crystal; symmetry; case; theory; frequency of the lowest Γ-point optical mode (negative values denote imaginary frequencies) [cm^-1]
gamma-GeTe; Pnma; +1% biaxial strain in the (001) plane; r2SCAN+rVV10; 24.59